SrLuCuS$_{3}$ [#63] / r2SCAN+SOC / calculated band gap: 1.55 eV
InAl2Te3 [C2/m] / r2SCAN+D3(BJ) / volume: 33.0 Å³/atom
La$_{2}$Rh$_{2}$Ag [#10], -2.4% (001) biaxial strain / DFT (PBEsol) (remark: doubtful: it relaxed to a cell whose proportions differ from the given one's by over 8%) / lowest optical phonon at the zone centre (negative if imaginary): 50.33 cm⁻¹
La$_{2}$AgIn$_{3}$ [#156], under an applied pressure of 4.5 GPa / HSE06 hybrid DFT / volume: 26.0 Å³/atom
SnGe$_{2}$Si$_{2}$ [#8] / r2SCAN meta-GGA / formation energy: 0.07 eV/atom
Li3PSe4 [Pmn21] / PET-MAD-S 1.6 (machine-learned potential) (remark: without LO-TO splitting) / highest zone-center phonon: 445 cm-1
Ca2Pt3Ag [R-3m], on the lattice of Ca2Pt3Cu / DFT (PBEsol) / resistivity times mean free path, ρλ (along c): 15.19 10⁻¹⁶ Ω m²
Na$_{2}$TeI$_{6}$ [#162] / rVV10 (remark: without LO-TO splitting) / highest zone-center phonon: 170 cm-1
MgZrIrAl [#216] / DFT (PBEsol) / bulk modulus: 150 GPa
V$_{6}$IrAu [#200] / HSE06 hybrid DFT / bulk modulus: 235 GPa
CuPd5As [P4/mmm] / DFT (PBEsol) / bulk modulus: 180 GPa
SrCa$_{2}$Ga$_{4}$ [#71], +2.4% (001) biaxial strain / PET-OMAD-S (machine-learned potential) (remark: without LO-TO splitting) / highest zone-center phonon: 197 cm-1
Y$_{2}$Pd$_{2}$CdHgGe$_{4}$ [#21] / AM05 / density of states within about 0.4 eV of the Fermi level: 0.266 states/eV per atom
ScZrZnCd [#139], lattice fixed to that of YZrZnCd / r2SCAN+SOC / density of states within about 0.2 eV of the Fermi level: 1.001 states/eV per atom
BaLaS$_{2}$F [#129], -1% (100) biaxial strain / r2SCAN+D4 / energy relative to the unstrained cell: 1.595 meV/atom / mean in-plane stress, positive in tension: -0.992 GPa
zinc-blende manganese mononitride / HSE06 hybrid DFT / calculated smallest direct gap: 0.396 eV